Calculated properties

a-Al2O3 with a surface OH coverage of 7.2 per nm², Mo(CO)6 adsorbed on a full inhibitor layer of benzenethiol (bound by PhSH + OH* → C6H5S* + H2O; 2.7 per nm²), less one molecule per cell,, in-plane cell area 1.11 nm², pressure of the gas 10 Pa by transition-state theory on rev-vdW-DF2//r2SCAN+rVV10 (remark: not checked against measurements; a better pose may have been missed; one patch of a glass that a learned potential made; the slab has a lower form; with estimated vibrations) => log10 of the equilibrium fractional coverage by the intact molecule, ignoring reactions (250 °C) -8.5
β-Si3N4(0001) slab carrying 6.0 OH and 6.0 NH surface groups per nm², (cyclopentadienyl)tris(dimethylamido)hafnium adsorbed, in-plane cell area 1.50 nm², pressure of the gas 10 Pa by transition-state theory on rev-vdW-DF2//r2SCAN+rVV10 (remark: not checked against measurements; the slab has a lower form) => log10 of the equilibrium fractional coverage by the intact molecule, ignoring reactions (250 °C) -10.4